First-principles data

Q: What does DFT-LDA give for rutile-structured TiO2 with Ti-site Zr substitution (1 in 8 f.u.) ((110) film at +2% biaxial strain, space group Cm, the ideal rutile cell's axes a ≤ b, single domain at 0 K and fixed strain) (remark: the same calculation in r2SCAN+rVV10 missed its lab check; functionals disagree on how polar it is; for one orientation of the dopants; the cell is polar, so this may be a frozen ferroelectric's response; its symmetry isn't settled; undoped rutile TiO2 comes out much too soft)?
A: The minimum principal static relative permittivity is 89.4, the middle eigenvalue of the static dielectric tensor is 252 and the static dielectric constant ε_s (largest principal component) is 2870.

Q: What does DFT (PBEsol) give for perovskite SrTiO3 with 6 La for Sr and 6 Al for Ti in 8 formula units (one quasi-random cell, stress-free, space group Ama2, pseudocubic axes a ≤ b ≤ c, single domain at 0 K and fixed strain) (remark: the same calculation in r2SCAN+rVV10 missed its lab check; omits the quantum motion that keeps real SrTiO3 non-polar)?
A: The minimum principal static relative permittivity is 29.1, the middle eigenvalue of the static dielectric tensor is 31.0 and the static dielectric constant ε_s (largest principal component) is 37.1.

Task: estimate the r2SCAN+rVV10 with PBEsol's Born charges and ε∞ result for the perovskite compound BaTiO3 ((001) film at +2% biaxial strain, space group Amm2, pseudocubic axes a ≤ b, single domain at 0 K and fixed strain) (remark: this method missed its lab check; the cell is polar, so this may be a frozen ferroelectric's response).
Answer: minimum principal static relative permittivity 20.2, middle eigenvalue of the static dielectric tensor 33.9 and static dielectric constant ε_s (largest principal component) 137

Task: estimate the r2SCAN+rVV10 with PBEsol's Born charges and ε∞ result for a (110) superlattice of rock-salt MgO and CaO (2 and 2 cation planes in turn, stress-free, space group Pmmn, pseudocubic axes a ≤ b, single domain at 0 K and fixed strain) (remark: not checked against measurements; r2SCAN+rVV10 misses the rise in permittivity seen in real (Be,Mg)O films).
Answer: minimum principal static relative permittivity 11.9, middle eigenvalue of the static dielectric tensor 12.7 and static dielectric constant ε_s (largest principal component) 47.8

Q: What does r2SCAN+rVV10 with PBEsol's Born charges and ε∞ give for perovskite-phase SrTiO3 with Hf occupying 1 of the Ti sites in 4 formula units (epitaxial (001) film, -1% misfit strain, single-domain P4 phase, pseudocubic frame with a ≤ b, at 0 K and constant strain) (remark: this method missed its lab check; functionals give different space groups; for one orientation of the dopants; the cell is polar, so this may be a frozen ferroelectric's response; omits the quantum motion that keeps real SrTiO3 non-polar)?
A: The minimum principal static relative permittivity is 42.5, the middle eigenvalue of the static dielectric tensor is 361 and the static dielectric constant ε_s (largest principal component) is 361.

Task: estimate the r2SCAN+rVV10 with PBEsol's Born charges and ε∞ result for the perovskite compound SrHfO3 ((001) film coherently strained by -1% in plane, P21/m, pseudocubic frame with a ≤ b, monodomain at 0 K and fixed strain) (remark: not checked against measurements).
Answer: minimum principal static relative permittivity 23.2, middle eigenvalue of the static dielectric tensor 25.4 and static dielectric constant ε_s (largest principal component) 29.9

Q: What does r2SCAN+rVV10 with PBEsol's Born charges and ε∞ give for rutile TiO2 with 1 Ga for Ti and 1 P for Ti in 8 formula units (lowest arrangement found, stress-free, space group Cm, the ideal rutile cell's axes a ≤ b, single domain at 0 K and fixed strain) (remark: this method missed its lab check; a very soft mode makes the permittivity uncertain along one axis; functionals give different space groups; the cell is polar, so this may be a frozen ferroelectric's response; undoped rutile TiO2 comes out much too soft)?
A: The minimum principal static relative permittivity is 66.8, the middle eigenvalue of the static dielectric tensor is 73.5 and the static dielectric constant ε_s (largest principal component) is 167.

Q: What does r2SCAN+rVV10 with PBEsol's Born charges and ε∞ give for rutile TiO2 with 1 Hf for Ti in 8 formula units (stress-free, space group C2/m, the ideal rutile cell's axes a ≤ b, single domain at 0 K and fixed strain) (remark: this method missed its lab check; undoped rutile TiO2 comes out much too soft)?
A: The minimum principal static relative permittivity is 158, the middle eigenvalue of the static dielectric tensor is 181 and the static dielectric constant ε_s (largest principal component) is 259.

Task: estimate the r2SCAN+rVV10 with PBEsol's Born charges and ε∞ result for perovskite CaTiO3 with 4 Hf for Ti in 8 formula units (one quasi-random cell, stress-free, space group P1, pseudocubic axes a ≤ b ≤ c, single domain at 0 K and fixed strain) (remark: this method missed its lab check; the cell is polar, so this may be a frozen ferroelectric's response; r2SCAN+rVV10 overestimates undoped CaTiO3's permittivity).
Answer: minimum principal static relative permittivity 35.3, middle eigenvalue of the static dielectric tensor 41.8 and static dielectric constant ε_s (largest principal component) 52.2

Q: What does DFT (PBEsol) give for the layered Ruddlesden-Popper perovskite Sr2TiO4 ((001) film at +2% biaxial strain, space group Fmm2, the ideal Ruddlesden-Popper cell's axes a ≤ b, single domain at 0 K and fixed strain) (remark: the same calculation in r2SCAN+rVV10 missed its lab check; functionals disagree on whether it's polar; the cell is polar, so this may be a frozen ferroelectric's response)?
A: The minimum principal static relative permittivity is 17.9, the middle eigenvalue of the static dielectric tensor is 244 and the static dielectric constant ε_s (largest principal component) is 580.

Q: What does DFT (PBEsol) give for TiO2 in the rutile structure ((101) film clamped to the lattice of SnO2, space group Pc, the ideal rutile cell's axes, single domain at 0 K and fixed strain) (remark: the same calculation in r2SCAN+rVV10 missed its lab check; the cell is polar, so this may be a frozen ferroelectric's response; undoped rutile TiO2 comes out much too soft)?
A: The minimum principal static relative permittivity is 36.4, the middle eigenvalue of the static dielectric tensor is 41.0 and the static dielectric constant ε_s (largest principal component) is 186.

Q: What does r2SCAN+rVV10 with PBEsol's Born charges and ε∞ give for TiO2 in the rutile structure ((101) film at +0.5% biaxial strain, space group P1, the ideal rutile cell's axes, single domain at 0 K and fixed strain) (remark: this method missed its lab check; its symmetry isn't settled; undoped rutile TiO2 comes out much too soft)?
A: The minimum principal static relative permittivity is 305, the middle eigenvalue of the static dielectric tensor is 341 and the static dielectric constant ε_s (largest principal component) is 590.

Q: What does r2SCAN+rVV10 with PBEsol's Born charges and ε∞ give for perovskite-phase SrTiO3 with Ba occupying 4 of the Sr sites in 8 formula units (one quasi-random cell, (001) film at +3% biaxial strain, space group Ama2, pseudocubic axes a ≤ b, single domain at 0 K and fixed strain) (remark: this method missed its lab check; for one orientation of the dopants; the cell is polar, so this may be a frozen ferroelectric's response; omits the quantum motion that keeps real SrTiO3 non-polar)?
A: The minimum principal static relative permittivity is 23.1, the middle eigenvalue of the static dielectric tensor is 44.2 and the static dielectric constant ε_s (largest principal component) is 67.1.

Task: estimate the r2SCAN+rVV10 with PBEsol's Born charges and ε∞ result for rutile-structured TiO2 with Ti-site Ge substitution (1 in 8 f.u.) ((001)-oriented film under +2% biaxial strain, space group P-1, axes of the ideal rutile cell with a ≤ b, single domain, 0 K, constant strain) (remark: this method missed its lab check; functionals disagree on whether it's polar; undoped rutile TiO2 comes out much too soft).
Answer: minimum principal static relative permittivity 84.7, middle eigenvalue of the static dielectric tensor 183 and static dielectric constant ε_s (largest principal component) 650

Q: What does DFT (PBEsol) give for perovskite-phase SrTiO3 with Hf occupying 1 of the Ti sites in 4 formula units ((001)-oriented film clamped to a SrMoO3 substrate lattice, P1 phase, pseudocubic axes with a ≤ b, monodomain at 0 K and fixed strain) (remark: the same calculation in r2SCAN+rVV10 missed its lab check; for one orientation of the dopants; the cell is polar, so this may be a frozen ferroelectric's response; omits the quantum motion that keeps real SrTiO3 non-polar)?
A: The minimum principal static relative permittivity is 51.0, the middle eigenvalue of the static dielectric tensor is 69.2 and the static dielectric constant ε_s (largest principal component) is 87.7.

Task: estimate the r2SCAN+rVV10 with PBEsol's Born charges and ε∞ result for anatase-phase TiO2 with 1 Sc substituted for Ti and 1 Li inserted interstitially in a cell of 8 formula units (minimum-energy configuration among those examined, no residual stress, sp. gr. P1, anatase parent-cell axes (a ≤ b), monodomain at constant strain and 0 K) (remark: this method missed its lab check; a very soft mode makes the permittivity uncertain along one axis; functionals disagree over twofold along one direction; functionals give different space groups; the cell is polar, so this may be a frozen ferroelectric's response).
Answer: minimum principal static relative permittivity 23.9, middle eigenvalue of the static dielectric tensor 92.9 and static dielectric constant ε_s (largest principal component) 381